First-principles data

When the reaction O-H* + SiH4 → O-SiH3* + H2 on amorphous HfO2 with 6.7 OH per nm² (1.19 nm² cell, gas at 10 Pa) is calculated with transition-state theory on r2SCAN+rVV10 (remark: not checked against measurements; one patch of a glass that a learned potential made), the log₁₀ of the Arrhenius prefactor for desorption of the gaseous reaction product, in s⁻¹, at 250 °C is 12.7 and the common logarithm of k_des in s⁻¹ for the volatile product at 250 °C is 12.7.